Computed values

Task: estimate the PET-OMat-S (machine-learned potential) result for La₂YAg [I4/mmm].
Answer: mean atomic volume 31.0 A^3/atom

Q: What does DFT-r2SCAN give for WNi₅Al₄ [P4/mmm] (+3% (001) biaxial strain)?
A: The mean atomic volume is 12.2 A^3/atom.

Task: estimate the DFT-HSE06 result for Cd₃Hg₂Se₅ [Imm2].
Answer: enthalpy of formation -0.57 eV atom⁻¹

Task: estimate the DFT-HSE06 result for Fe₂TeSeS₂ [Pm] (P = 12 GPa) (remark: doubtful).
Answer: calculated band gap Eg 0.46 eV

Q: What does rVV10 give for C₄H₅BrN₂O [P-1] (P = 2 GPa)?
A: The calculated band gap Eg is 3.37 eV.

Task: estimate the DFT-PBEsol result for GdNiMg₄Ge₂ [R-3m].
Answer: total magnetic moment per atom 0.87 Bohr magnetons per atom

Q: What does r2SCAN+rVV10 give for PdNiSn [P4/nmm]?
A: The mean atomic volume is 15.7 A^3/atom.

Task: estimate the MACE-MPA-0 (machine-learned potential) result for NaO2Br [C2/c].
Answer: enthalpy of formation -0.79 eV atom⁻¹

Q: What does DFT (LDA) give for FePd2Ga [P4/mmm] (remark: doubtful)?
A: The magnetocrystalline anisotropy energy (positive for an easy axis) is 0.140 meV per atom and the magneto-crystalline anisotropy energy (MAE) per volume (positive values favour an easy axis) is 1.687 MJ/m³.

Task: estimate the DFT-PBEsol result for InTaP₂O₈ [C2/m].
Answer: median energy of optical transitions 6.701 eV

Task: estimate the DFT-PBEsol result for Y4CuO7 [C2/m].
Answer: enthalpy of formation -3.10 eV atom⁻¹

Q: What does MACE-MPA-0 (machine-learned potential) give for In₄GaAs₃Bi₂ [Imm2]?
A: The lowest zone-center optical phonon frequency (negative if imaginary) is -78.71 1/cm.

Q: What does EV93 give for Al₄B₃N₃As₄ [R3m]?
A: The density of states within about 0.4 eV of the Fermi energy is 0.206 states/eV per atom.

Q: What does DFT-PBEsol give for CoAg₃Au₃In₅ [P3m1]?
A: The mean atomic volume is 20.9 A^3/atom.

Q: What does DFT (LDA) give for Cd2Hg4Se3Te3 [P3m1]?
A: The calculated band gap Eg is 0.00 eV.

Task: estimate the r2SCANh result for BaSrAl4Te4Se4 [C222].
Answer: calculated band gap Eg 3.02 eV